{"formula": "orthorhombic Ga₂TaSbO₈", "sg": "#65", "xc": "r2SCAN", "a-axis length [angstrom]": 6.420, "length of lattice vector b [angstrom]": 6.611, "c-axis length [angstrom]": 6.118, "volumetric mass density [g/cc]": 7.292, "mean nearest-neighbour (NN) spacing [angstrom]": 1.974}
{"formula": "tetragonal ordered CdSe₀.₁₂₅Te₀.₈₇₅", "sg": "#111", "case": "same cell size and shape as Hg₈SeTe₇", "xc": "HISS", "calculated minimum direct energy gap [eV]": 1.861}
{"formula": "tetragonal Ti₃WCN₃", "sg": "#123", "xc": "WC", "remark": "doubtful: it includes the strain energy of another functional's geometry", "E_form [eV atom⁻¹]": -1.51}
{"formula": "tetragonal HfMnGa", "sg": "#107", "xc": "PBEsol", "Hill-averaged shear modulus G_H [GPa]": 70.83, "Young's modulus E in the Hill approximation [GPa]": 185.3, "elastic stiffness c11 [GPa]": 250.6, "elastic stiffness c12 [GPa]": 106.8, "elastic stiffness c13 [GPa]": 130.4, "elastic stiffness c33 [GPa]": 212.4}
{"formula": "triclinic BeZnSn₂P₂As₂", "sg": "#1", "xc": "r²SCAN+SOC", "remark": "doubtful: it includes the strain energy of another functional's geometry", "E_form [eV atom⁻¹]": -0.26}
{"formula": "rhombohedral CaLa₂SnO₆", "sg": "#146", "xc": "LDA", "electron band mass [m0]": 0.66}
{"formula": "Ca3Sb2S4Te2", "sg": "R-3m", "case": "+1.5% biaxial strain in the (0001) plane", "xc": "r²SCAN+D3(BJ)", "E(ε) − E(0) [meV atom⁻¹]": 3.642, "direction-averaged in-plane stress σ_ip (positive for tension) [GPa]": 1.464}
{"formula": "tetragonal Mg₂Sc₂Au₂AgZn", "sg": "#115", "xc": "r2SCAN", "volume per atom [Å³ per atom]": 18.2}
{"formula": "monoclinic CuAgCdGeS₂Te₂", "sg": "#5", "xc": "r2SCAN", "E_form [eV atom⁻¹]": -0.31}
{"formula": "tetragonal Cs₂RbKS₂", "sg": "#115", "xc": "SCAN+rVV10", "calculated electronic band gap [eV]": 2.17}
{"formula": "orthorhombic W₂Ru₃Ir₃", "sg": "#38", "xc": "r2SCAN", "volume per atom [Å³ per atom]": 14.2}
{"formula": "rhombohedral InSbO₃", "sg": "#160", "xc": "PBEsol on HSE06 bands+SOC", "isotropic average of the electron mobility at T = 300 K [cm²/(V s)]": 54.53, "basal-plane electron mobility at 300 K [cm²/(V s)]": 53.94, "μ_n (∥ c, T = 300 K) [cm²/(V s)]": 55.71}
{"formula": "rhombohedral ZnHfO₃", "sg": "#148", "xc": "r²SCAN+D3(BJ)", "remark": "doubtful", "harmonic average of the effective mass of holes over crystal directions [m0]": 1.574}
{"formula": "trigonal CaMg₂N₂O₈", "sg": "#147", "xc": "r2SCAN", "volume per atom [Å³ per atom]": 11.8}
{"formula": "tetragonal Pd₃CoAg₂", "sg": "#123", "xc": "HSE06", "calculated electronic band gap [eV]": 0.00}
{"formula": "rhombohedral ordered In₀.₆Al₀.₄As", "sg": "#160", "xc": "GFN1-xTB (tight binding)", "remark": "without LO-TO splitting", "ω_max(Γ) [cm⁻¹]": 328}
{"formula": "orthorhombic Zr₃C", "sg": "#71", "case": "same cell size and shape as Ti₃C", "xc": "HSE06", "density of states within about 0.2 eV of the Fermi energy [states/eV per atom]": 0.680, "average electron speed at the Fermi level [10⁵ m/s]": 4.079}
{"formula": "rhombohedral Cs₂Rb₂BeAsP", "sg": "#160", "case": "ε_biax = +2.25% in the (0001) plane", "xc": "HSE06", "calculated electronic band gap [eV]": 1.32}
{"formula": "hexagonal Hf₂S", "sg": "#194", "case": "+2.4% uniaxial strain parallel to [112̄0]", "xc": "AM05", "volume per atom [Å³ per atom]": 19.0}
{"formula": "cubic CaGeF₆", "sg": "#225", "xc": "r2SCAN", "electron band mass [m0]": 0.67}
{"formula": "kesterite CdAg₂SnS₄", "xc": "r2SCAN", "E_form [eV atom⁻¹]": -0.48, "experiment": "CdAg2SnS4 (phase not stated): formation enthalpy -383.3 kJ/mol, or -0.4966 eV/atom (298 K)"}
{"formula": "hexagonal WC", "sg": "P-6m2", "case": "+2.4% uniaxial strain along [0001], other dimensions held", "xc": "SevenNet-0 (machine-learned potential)", "remark": "without LO-TO splitting", "ω_max(Γ) [cm⁻¹]": 422}
{"formula": "tetragonal ZrTiPd₂Si₄", "sg": "#99", "xc": "PBEsol", "resistivity ρ at 300 K [μΩ-cm]": 42.6}
{"formula": "monoclinic Ga₃Al₂As₄Sb", "sg": "#8", "xc": "r2SCAN", "a-axis length [angstrom]": 13.53, "length of lattice vector b [angstrom]": 4.079, "c-axis length [angstrom]": 9.995, "volumetric mass density [g/cc]": 4.739, "mean nearest-neighbour (NN) spacing [angstrom]": 2.473, "lattice angle β of the conventional cell [degrees]": 119.5}